First-principles data

1. C5 Mo2 Ta4 [C2]: SOGGA (remark: doubtful: it includes the strain energy of another functional's geometry) energy of mixing from Mo6C5 and Ta6C5 in the C2/m structure -10.26 meV/atom